Calculated properties

formula, system, theory, remark, initial-state contribution to the O 1s binding energy shift from the average over O atoms in the defect-free film [eV], "initial-state contribution to the O 1s binding energy shift, referenced to the same atom with no defect present [eV]"
amorphous InGaZnO4 (a-InGaZnO4), "O atom (bonded to 2 Ga and 1 Zn; 3.16 Å from the defect) at an O vacancy holding two H (charge 0; as two H on metals; the missing O was bonded to 1 Ga and 2 Zn; nearest metals Zn at 1.5 Å, Zn at 2.7 Å, Zn at 2.8 Å, Zn at 3.5 Å and Ga at 3.5 Å)", r²SCAN, not checked against measurements; a learned potential made the glass; the structure isn't a minimum in HSE06; includes a lasting rearrangement of the glass; with the core hole its sign may differ, 0.02, -0.07